r2SCAN+rVV10 gives the etch step *AlF2 + HF(g) → *AlF2-F + H (on 1 O) (HF splitting its H-F bond) on fluorinated α-Al2O3(0001), with 5.1 terminal F and 5.1 bridging F per nm² (1.37 nm² cell) (remark: not checked against measurements; a higher saddle may lie on the way) an activation barrier (from the adsorbed state) of 0.70 eV and a transition-state energy (relative to the separated reactants) of -0.22 eV.
rev-vdW-DF2//r2SCAN+rVV10 predicts that the etch step (*Si)SiF3 + HF(g) → *SiH + SiF4(g) (HF breaking the last Si-Si back bond; once the site has reacted with 2 HF) on Si(111), with one H on each top Si atom (1.15 nm² cell) (remark: r2SCAN+rVV10 missed its lab check on barriers) has an activation barrier (from the adsorbed state) of 1.56 eV, a transition-state energy (relative to the separated reactants) of 1.35 eV and a reverse barrier (from the adsorbed products) of 3.18 eV.
rev-vdW-DF2//r2SCAN+rVV10 gives the etch step (*N)3Si(NH2) + H2O(g) → (*N)3Si(OH) + NH3(g) (H2O replacing NH2) on NH2/NH-terminated a-Si3N4 (4.3 NH2 nm⁻², 4.3 NH nm⁻²) (four-coordinate Si site, Si-N = 1.72/1.75/1.77/1.77 Å in the initial state, 1.72 Å bond dissociates, 1.16 nm² periodic cell) (remark: r2SCAN+rVV10 missed its lab check on barriers; its edge-sharing tetrahedra may be unusually reactive; one patch of a glass that a learned potential made; one site of one small amorphous model; the surface is metastable, as it has a lower form) an activation barrier (from the adsorbed state) of 1.46 eV, a transition-state energy (relative to the separated reactants) of 0.77 eV and a reverse barrier (from the adsorbed products) of 1.51 eV.
HSE06-D3(BJ)//r2SCAN+rVV10 gives the reaction MoO2Cl2 → MoO2Cl2* (in which the surface's O-Si bond parts) at a full inhibitor layer of aniline (bound by aniline → C6H6N* + H*; 1.4 per nm²), less one molecule per cell, on dried a-SiO2 with strained, exposed Si sites and 1.4 free OH/nm² (in-plane cell area 1.45 nm²) (remark: not checked against measurements; an unconfirmed saddle; its electronic state is in doubt; one patch of a glass that a learned potential made; the slab has a lower form) an activation barrier (from the adsorbed state) of 0.14 eV.
RPBE//r2SCAN+rVV10 predicts that the etch step (*Ge)SiF3 + HF(g) → *GeH + SiF4(g) (HF breaking the last Si-Ge back bond; once the site has reacted with 2 HF) on H-terminated Si0.5Ge0.5(100)-(2×1) surface with one H per dimer atom (1.22 nm² cell, Si site starting with 1.58, 1.59 and 1.59 Å bonds to F and one 2.37 Å bond to Ge) (remark: r2SCAN+rVV10 missed its lab check on barriers; one random arrangement of the alloy) has an activation barrier (from the adsorbed state) of 1.54 eV, a transition-state energy (relative to the separated reactants) of 1.53 eV and a reverse barrier (from the adsorbed products) of 2.89 eV.
ωB97M-V//r2SCAN+rVV10 gives the reaction SiH4(g) + H* → SiH3* + H2(g) (exchange with a surface group; the molecule's Si atom gives one of its own H atoms to the leaving group, and takes the surface's) at a surface Ge atom on Ge(111) surface with H termination (in-plane supercell area 1.25 nm²) (remark: not checked against measurements) an activation barrier (from the adsorbed state) of 2.52 eV, a transition-state energy (relative to the separated reactants) of 2.34 eV, a reverse barrier (from the adsorbed products) of 2.63 eV and an overall barrier (largest rise from any state to a later one, desorption included) of 2.52 eV.
optB88-vdW//r2SCAN+rVV10 gives the reaction [C6H6N]* + MoCl5 → Cl* + [C6H6N]MoCl4 at a full inhibitor layer of aniline (bound by aniline + OH* → C6H6N* + H2O; 4.2 per nm²) on amorphous HfO2 surface with an OH density of 6.7 nm⁻² (in-plane cell area 1.19 nm²) (remark: not checked against measurements; from a constrained structure, not a true saddle; one patch of a glass that a learned potential made; the adsorbed precursor is ionized, so this holds only at about one per cell) an activation barrier (from the adsorbed state) of 1.19 eV.
ωB97M-V//r2SCAN+rVV10 gives the reaction O-H* + (O)2Zr(NMe2)2* → (O)3Zr(NMe2)* + HNMe2 (later ligand exchange; following O-H* + Zr(NMe2)4 → O-Zr(NMe2)3* + HNMe2 and then O-H* + O-Zr(NMe2)3* → (O)2Zr(NMe2)2* + HNMe2; the grafted Zr is bonded to four O of the surface) on hydroxylated monoclinic-phase ZrO2 (-111), bridging OH site density 4.5 per nm² (in-plane supercell area 1.33 nm²) (remark: r2SCAN+rVV10 missed its lab check on barriers; may be largely strain) an activation barrier (from an intermediate) of 0.88 eV, a reverse barrier (from the adsorbed products) of 0.68 eV and an overall barrier (largest rise from any state to a later one, desorption included) of 1.90 eV.